First-principles data

| Formula | Space group | Method | Result |
|---|---|---|---|
| Ag$_5$BiF$_8$ | No. 119 | r2SCAN | electron density of states mass 2.3 m_e; effective density of conduction states at 300 K 8.6e+19 per cm³; distance to the next conduction band 2.91 eV; hole mass 8.9 m_e; hole density of states mass 15 m_e; effective density of valence states at 300 K 1.5e+21 per cm³ |
| Sr$_2$ScMoO$_6$ | No. 2 | r2SCAN+U | electron density of states mass 1.9 m_e; effective density of conduction states at 300 K 6.7e+19 per cm³; distance to the next conduction band of its spin 0.11 eV; hole mass 5.9 m_e; hole density of states mass 15 m_e; effective density of valence states at 300 K 1.5e+21 per cm³ |
| Na$_3$Sc$_3$NpSe$_8$ | No. 166 | r2SCAN+rVV10 | electron density of states mass 7.5 m_e; effective density of conduction states at 300 K 5.2e+20 per cm³; distance to the next conduction band of its spin 0.04 eV; hole mass 5.0 m_e; hole density of states mass 4.3 m_e; effective density of valence states at 300 K 2.2e+20 per cm³ |
| CsPbRhF$_6$ | No. 74 | r2SCAN | electron density of states mass 8.0 m_e; effective density of conduction states at 300 K 5.7e+20 per cm³; distance to the next conduction band 0.98 eV; hole mass 2.2 m_e; hole density of states mass 2.0 m_e; effective density of valence states at 300 K 7.1e+19 per cm³ |
| MgMn2(PO4)2F2 | P-1 | r2SCAN+U | electron density of states mass 9.9 m_e; effective density of conduction states at 300 K 7.8e+20 per cm³; distance to the next conduction band of its spin 0.15 eV; hole mass 8.9 m_e; hole density of states mass 10 m_e; effective density of valence states at 300 K 8.1e+20 per cm³ |
| AlVF$_5$ | No. 71 | r2SCAN+U | electron density of states mass 15 m_e; effective density of conduction states at 300 K 1.4e+21 per cm³; distance to the next conduction band of its spin 0.56 eV; distance to the conduction bottom of the other spin 0.36 eV; hole mass 18 m_e; hole density of states mass 13 m_e |
| GeSi3 | P-4m2 | r2SCAN | electron density of states mass 0.36 m_e; effective density of conduction states at 300 K 5.5e+18 per cm³; distance to the next conduction band 0.41 eV; hole mass 0.29 m_e; hole density of states mass 0.81 m_e; effective density of valence states at 300 K 1.8e+19 per cm³ |
| C$_8$H$_8$CuF$_6$N$_4$Sb | No. 2 | r2SCAN+rVV10 | electron density of states mass 14 m_e; effective density of conduction states at 300 K 1.4e+21 per cm³; distance to the next conduction band 0.00 eV; hole mass 6.2 m_e; hole density of states mass 11 m_e; effective density of valence states at 300 K 9e+20 per cm³ |
| CaScPuO$_6$ | No. 163 | r2SCAN | electron density of states mass 13 m_e; effective density of conduction states at 300 K 1.1e+21 per cm³; distance to the next conduction band of its spin 0.00 eV; distance to the conduction bottom of the other spin 0.15 eV; hole mass 3.9 m_e; hole density of states mass 2.6 m_e |
| Pr(SO$_4$)Cl | No. 14 | r2SCAN | electron density of states mass 1.5 m_e; effective density of conduction states at 300 K 4.5e+19 per cm³; distance to the next conduction band 0.51 eV; hole mass 2.3 m_e; hole density of states mass 3.5 m_e; effective density of valence states at 300 K 1.6e+20 per cm³ |
| Ba$_2$SiAs$_2$ | No. 14 | r2SCAN+rVV10 | electron density of states mass 0.78 m_e; effective density of conduction states at 300 K 1.7e+19 per cm³; distance to the next conduction band 0.30 eV; hole mass 0.65 m_e; hole density of states mass 0.60 m_e; effective density of valence states at 300 K 1.2e+19 per cm³ |
| LiCdCl3 | P21/m | r2SCAN+rVV10 | electron density of states mass 0.45 m_e; effective density of conduction states at 300 K 7.7e+18 per cm³; distance to the next conduction band 0.87 eV; hole mass 3.5 m_e; hole density of states mass 7.9 m_e; effective density of valence states at 300 K 5.5e+20 per cm³ |
| C$_{10}$H$_{10}$N$_4$O$_4$S$_2$ | No. 14 | r2SCAN+rVV10 | electron density of states mass 6.9 m_e; effective density of conduction states at 300 K 4.5e+20 per cm³; distance to the next conduction band 0.00 eV; hole mass 5.8 m_e; hole density of states mass 8.2 m_e; effective density of valence states at 300 K 5.9e+20 per cm³ |
| Ba5Al2Se8 | Cmce | r2SCAN+rVV10 | electron density of states mass 1.0 m_e; effective density of conduction states at 300 K 2.6e+19 per cm³; distance to the next conduction band 0.23 eV; hole mass 1.8 m_e; hole density of states mass 2.8 m_e; effective density of valence states at 300 K 1.2e+20 per cm³ |
| RbTc$_2$F$_{11}$ | No. 72 | r2SCAN | electron density of states mass 25 m_e; effective density of conduction states at 300 K 3.1e+21 per cm³; distance to the next conduction band of its spin 0.00 eV; hole density of states mass 31 m_e; effective density of valence states at 300 K 4.3e+21 per cm³; distance to the next valence band of its spin 0.00 eV |
| Sc$_3$Pu(BO$_3$)$_4$ | No. 5 | r2SCAN | electron density of states mass 22 m_e; effective density of conduction states at 300 K 2.6e+21 per cm³; distance to the next conduction band of its spin 0.21 eV; distance to the conduction bottom of the other spin 1.58 eV; hole density of states mass 19 m_e; effective density of valence states at 300 K 2.1e+21 per cm³ |
| Rb$_4$MgH$_6$ | No. 128 | r2SCAN | electron density of states mass 0.52 m_e; effective density of conduction states at 300 K 9.4e+18 per cm³; distance to the next conduction band 1.67 eV; hole mass 6.9 m_e; hole density of states mass 14 m_e; effective density of valence states at 300 K 1.3e+21 per cm³ |
| PbSeCl | C2/m | r2SCAN+rVV10 | electron density of states mass 2.2 m_e; effective density of conduction states at 300 K 8.3e+19 per cm³; distance to the next conduction band 0.51 eV; hole mass 0.67 m_e; hole density of states mass 0.76 m_e; effective density of valence states at 300 K 1.6e+19 per cm³ |
| CsK$_3$Zn$_2$H$_8$ | No. 164 | r2SCAN | electron density of states mass 0.85 m_e; effective density of conduction states at 300 K 2e+19 per cm³; distance to the next conduction band 1.63 eV; hole mass 3.7 m_e; hole density of states mass 6.1 m_e; effective density of valence states at 300 K 3.8e+20 per cm³ |
| Na4ThSe4 | C2/m | r2SCAN+rVV10 | electron density of states mass 2.6 m_e; effective density of conduction states at 300 K 1.1e+20 per cm³; distance to the next conduction band 0.41 eV; hole mass 1.5 m_e; hole density of states mass 3.3 m_e; effective density of valence states at 300 K 1.5e+20 per cm³ |
| FrGdS$_2$ | No. 166 | r2SCAN+rVV10 | electron density of states mass 0.99 m_e; effective density of conduction states at 300 K 2.5e+19 per cm³; distance to the next conduction band of its spin 0.32 eV; hole mass 1.4 m_e; hole density of states mass 2.9 m_e; effective density of valence states at 300 K 1.3e+20 per cm³ |
| LiZrRhGe | No. 216 | r2SCAN | electron density of states mass 9.7 m_e; effective density of conduction states at 300 K 7.5e+20 per cm³; distance to the next conduction band 0.21 eV; hole mass 1.0 m_e; hole density of states mass 4.9 m_e; effective density of valence states at 300 K 2.7e+20 per cm³ |
| magnesium gallium selenide | No. 121 | r2SCAN+rVV10 | electron density of states mass 0.17 m_e; effective density of conduction states at 300 K 1.8e+18 per cm³; distance to the next conduction band 1.13 eV; hole mass 0.77 m_e; hole density of states mass 4.0 m_e; effective density of valence states at 300 K 2e+20 per cm³ |
| ScAs$_3$O$_9$ | No. 9 | r2SCAN | electron density of states mass 0.64 m_e; effective density of conduction states at 300 K 1.3e+19 per cm³; distance to the next conduction band 0.70 eV; hole mass 5.8 m_e; hole density of states mass 8.2 m_e; effective density of valence states at 300 K 5.9e+20 per cm³ |
| Cs2LiCeF6 | Fm-3m | r2SCAN+U | electron density of states mass 44 m_e; effective density of conduction states at 300 K 7.2e+21 per cm³; distance to the next conduction band of its spin 0.00 eV; distance to the conduction bottom of the other spin 0.71 eV; hole density of states mass 34 m_e; effective density of valence states at 300 K 5e+21 per cm³ |
| SrLa$_2$O$_4$ | No. 62 | r2SCAN | electron density of states mass 1.3 m_e; effective density of conduction states at 300 K 3.5e+19 per cm³; distance to the next conduction band 0.26 eV; hole mass 5.6 m_e; hole density of states mass 10 m_e; effective density of valence states at 300 K 7.9e+20 per cm³ |
| Ba$_2$ZrMoO$_6$ | No. 139 | r2SCAN+U | electron density of states mass 1.6 m_e; effective density of conduction states at 300 K 5.2e+19 per cm³; distance to the next conduction band of its spin 0.82 eV; hole mass 4.6 m_e; hole density of states mass 9.4 m_e; effective density of valence states at 300 K 7.3e+20 per cm³ |
| linnaeite (tricobalt tetrasulfide) | - | r2SCAN | electron density of states mass 5.5 m_e; effective density of conduction states at 300 K 3.2e+20 per cm³; distance to the next conduction band of its spin 0.00 eV; hole mass 1.2 m_e; hole density of states mass 8.5 m_e; effective density of valence states at 300 K 6.2e+20 per cm³ |
| cubic CaHfF$_6$ | - | r2SCAN | electron density of states mass 0.66 m_e; effective density of conduction states at 300 K 1.4e+19 per cm³; distance to the next conduction band 0.17 eV; hole mass 5.8 m_e; hole density of states mass 21 m_e; effective density of valence states at 300 K 2.5e+21 per cm³ |
| kuksite (Pb$_3$Zn$_3$(TeO$_6$)(PO$_4$)$_2$) | - | r2SCAN | electron density of states mass 0.52 m_e; effective density of conduction states at 300 K 9.3e+18 per cm³; distance to the next conduction band 1.13 eV; hole mass 5.6 m_e; hole density of states mass 7.6 m_e; effective density of valence states at 300 K 5.2e+20 per cm³ |
| C$_{13}$H$_{14}$N$_6$O$_6$ | No. 2 | r2SCAN+rVV10 | electron density of states mass 12 m_e; effective density of conduction states at 300 K 1.1e+21 per cm³; distance to the next conduction band 0.08 eV; hole mass 14 m_e; hole density of states mass 9.2 m_e; effective density of valence states at 300 K 7.1e+20 per cm³ |
| BaGd$_2$Sc$_2$O$_7$ | No. 136 | r2SCAN | electron density of states mass 1.5 m_e; effective density of conduction states at 300 K 4.7e+19 per cm³; distance to the next conduction band of its spin 0.00 eV; hole mass 4.9 m_e; hole density of states mass 8.1 m_e; effective density of valence states at 300 K 5.8e+20 per cm³ |